Calculated properties

[r2SCAN meta-GGA] InGaZnO4 in a low-density amorphous state at 5.24 g/cm³, Ga atom (bonded to 4 O; 3.85 Å from the defect) at an O vacancy holding two H (charge +2; as one H on metal and a hydroxyl; the missing O was bonded to 2 Ga and 1 Zn; nearest metals Ga at 1.7 Å, Ga at 1.9 Å, In at 4.0 Å, Ga at 4.0 Å and Zn at 4.2 Å) (remark: such values missed their lab check; a learned potential made the glass): ⁷¹Ga quadrupolar coupling constant C_Q = -7.8 MHz, asymmetry parameter η of the electric field gradient tensor = 0.33
[LAK on r2SCAN geometries] amorphous In-Ga-Zn oxide (In:Ga:Zn = 2:2:1), Ga atom (bonded to 4 O; 3.90 Å from the defect) at interstitial H (charge -1; as H on metal; nearest metals Ga at 1.7 Å, Zn at 1.8 Å, Zn at 2.7 Å, Ga at 3.0 Å and Ga at 3.1 Å) (remark: such values missed their lab check; a learned potential made the glass; usually not the lowest form at this charge): ⁷¹Ga quadrupolar coupling constant C_Q = 30.7 MHz
[LAK on r2SCAN geometries] amorphous In-Ga-Zn oxide (In:Ga:Zn = 1:3:2), Ga atom (bonded to 4 O; 3.96 Å from the defect) at an O vacancy holding one H (charge -1; as H on metal; the missing O was bonded to 2 In, 1 Ga and 1 Zn; nearest metals Ga at 1.8 Å, In at 1.9 Å, Zn at 2.6 Å, In at 3.0 Å and Ga at 3.6 Å) (remark: such values missed their lab check; a learned potential made the glass; it may ionize in a larger cell; metals trap two of the electrons, and in HSE06 such forms are almost never as stable as charge +1): ⁷¹Ga quadrupolar coupling constant C_Q = -20.6 MHz
[r2SCAN meta-GGA] amorphous In-Ga-Zn oxide (In:Ga:Zn = 2:1:1), Ga atom (bonded to 4 O at 1.81 to 1.87 Å), defect-free, quenched sample 6 (remark: such values missed their lab check; a learned potential made the glass; the sign means little, as η is near 1): ⁷¹Ga quadrupolar coupling constant C_Q = -12.4 MHz, asymmetry parameter η of the electric field gradient tensor = 0.97
[HSE06 on r2SCAN geometries] a-InGaZnO (In:Ga:Zn = 1:2:1), Ga atom (neighbours O at 1.83, 1.87, 1.99 and 2.12 Å; H at 1.65 Å; nearest metal Zn at 2.72 Å; 1.65 Å from the defect) at interstitial H (charge -1; as H on metal; nearest metals Ga at 1.7 Å, In at 2.1 Å, In at 2.4 Å, Zn at 2.8 Å and In at 3.0 Å) (remark: such values missed their lab check; a learned potential made the glass; usually not the lowest form at this charge; includes a lasting rearrangement of the glass): ⁷¹Ga quadrupolar coupling constant C_Q = -27.7 MHz, asymmetry parameter η of the electric field gradient tensor = 0.38
[HSE06 on r2SCAN geometries] a-GaZnO (Ga:Zn = 1:1), Ga atom (bonded to 4 O; 3.63 Å from the defect) at interstitial H (charge -1; as H on metal; nearest metals Zn at 1.6 Å, Zn at 1.9 Å, Ga at 2.2 Å, Ga at 3.0 Å and Ga at 3.1 Å) (remark: such values missed their lab check; a learned potential made the glass; usually not the lowest form at this charge): ⁷¹Ga quadrupolar coupling constant C_Q = -8.8 MHz
[LAK on r2SCAN geometries] a-InGaO (In:Ga = 1:2), Ga atom (bonded to 4 O; 3.73 Å from the defect) at interstitial H (charge +1; as a hydroxyl; nearest metals Ga at 2.5 Å, Ga at 2.6 Å, In at 2.7 Å, Ga at 2.7 Å and In at 2.9 Å) (remark: such values missed their lab check; a learned potential made the glass; includes a lasting rearrangement of the glass): ⁷¹Ga quadrupolar coupling constant C_Q = 19.6 MHz
[LAK on r2SCAN geometries] a-InGaZnO (In:Ga:Zn = 1:3:6), Ga atom (bonded to 4 O; 3.18 Å from the defect) at interstitial H (charge -1; as H on metal; nearest metals Zn at 1.7 Å, In at 1.9 Å, Zn at 2.8 Å, Zn at 2.9 Å and Zn at 3.2 Å) (remark: such values missed their lab check; a learned potential made the glass; usually not the lowest form at this charge): ⁷¹Ga quadrupolar coupling constant C_Q = -8.9 MHz
[LAK on r2SCAN geometries] amorphous Ga2O3, Ga atom (bonded to 4 O at 1.86 to 1.91 Å), defect-free, quenched sample 2 (remark: such values missed their lab check; a learned potential made the glass): ⁷¹Ga quadrupolar coupling constant C_Q = 8.3 MHz
[r2SCAN meta-GGA] a-GaZnO (Ga:Zn = 5:1), Ga atom (with a share of the trapped electrons; neighbours O at 1.86, 1.88 and 1.98 Å; nearest metal Ga at 2.38 Å; 1.7 Å from the defect) at an O vacancy holding one H (charge -1; as H on metal; the missing O was bonded to 2 Ga and 2 Zn; nearest metals Ga at 1.4 Å, Ga at 1.7 Å, Ga at 2.1 Å, Ga at 3.0 Å and Ga at 3.6 Å) (remark: such values missed their lab check; a learned potential made the glass; metals trap two of the electrons, and in HSE06 such forms are almost never as stable as charge +1): ⁷¹Ga quadrupolar coupling constant C_Q = -28.2 MHz, asymmetry parameter η of the electric field gradient tensor = 0.74
[r2SCAN meta-GGA] a-InGaO (In:Ga = 1:5), Ga atom (bonded to 5 O at 1.84 to 2.28 Å), pristine, quenched model 2 (remark: such values missed their lab check; a learned potential made the glass): ⁷¹Ga quadrupolar coupling constant C_Q = 19.4 MHz, asymmetry parameter η of the electric field gradient tensor = 0.59
[HSE06 on r2SCAN geometries] amorphous In-Ga oxide (In:Ga = 1:1), Ga atom (bonded to 5 O at 1.85 to 2.07 Å), defect-free, quenched sample 1 (remark: such values missed their lab check; a learned potential made the glass; the sign means little, as η is near 1): ⁷¹Ga quadrupolar coupling constant C_Q = -18.5 MHz
[r2SCAN meta-GGA] amorphous In-Ga-Zn oxide (In:Ga:Zn = 2:3:1), Ga atom (bonded to 4 O at 1.83 to 1.91 Å), defect-free, quenched sample 1 (remark: such values missed their lab check; a learned potential made the glass): ⁷¹Ga quadrupolar coupling constant C_Q = 20.9 MHz, asymmetry parameter η of the electric field gradient tensor = 0.57
[r2SCAN meta-GGA] a-InGaZnO (In:Ga:Zn = 1:1:2), Ga atom (bonded to 4 O; 3.26 Å from the defect) at interstitial H (charge -1; as H on metal; nearest metals Zn at 1.8 Å, In at 1.9 Å, Zn at 2.9 Å, Ga at 3.0 Å and Zn at 3.2 Å) (remark: such values missed their lab check; a learned potential made the glass; usually not the lowest form at this charge): ⁷¹Ga quadrupolar coupling constant C_Q = 11.2 MHz, asymmetry parameter η of the electric field gradient tensor = 0.32
[HSE06 on r2SCAN geometries] a-InGaZnO (In:Ga:Zn = 1:1:4), Ga atom (bonded to 4 O; 2.84 Å from the defect) at interstitial H (charge -1; as a hydroxyl; nearest metals Ga at 2.4 Å, Zn at 2.5 Å, Zn at 2.6 Å, Ga at 2.8 Å and Ga at 3.0 Å) (remark: such values missed their lab check; a learned potential made the glass; it may ionize in a larger cell; metals trap two of the electrons, and in HSE06 such forms are almost never as stable as charge +1): ⁷¹Ga quadrupolar coupling constant C_Q = -12.0 MHz
[LAK on r2SCAN geometries] a-InGaZnO (In:Ga:Zn = 1:4:1), Ga atom (bonded to 4 O; 3.26 Å from the defect) at an O vacancy holding one H (charge +1; as H on metal; the missing O was bonded to 3 Ga; nearest metals Ga at 1.8 Å, Ga at 2.0 Å, Ga at 2.1 Å, Ga at 2.8 Å and Ga at 3.4 Å) (remark: such values missed their lab check; a learned potential made the glass): ⁷¹Ga quadrupolar coupling constant C_Q = -13.5 MHz